First-principles data

Within HSE06, CrNi3S6 [R-3] (with the lattice vectors of CrMn3S6) is found to have a largest local magnetic moment (spin contribution) of 2.558 Bohr magnetons.

CsCaSbCl6 [P312] was studied in LDA, where its me* equals 0.98 m_e.